Calculated properties

Formula  Case  Functional  Result
ZrGa2-type TiAl₂  under +1.8% shear between [010] and [100]  MACE-MPA-0 (machine-learned potential)  strain energy 1.512 meV/atom; shearing stress 1.710 GPa
Zr₂InC MAX phase  (0001) plane strained biaxially by +2%, remaining dimensions unchanged  LDA  strain energy 13.13 meV/atom; average in-plane stress (tensile positive) 6.459 GPa